Simulation summary

tetragonal MgLu2O4 (space group I4/mmm), at a pressure of 6 GPa | LDA | V/N: 11 Å^3/atom